lone chromium (Cr) atom on free-standing pristine monolayer h-BN, lattice stretched 4% in both in-plane directions, where the adatom comes to rest by r2SCAN+rVV10 → Q_B(Cr) 0.13 e, Hirshfeld magnetic moment of Cr 5.58 μ_B, total spin moment of the cell 6 μ_B, shortest Cr–N interatomic distance 2.50 Å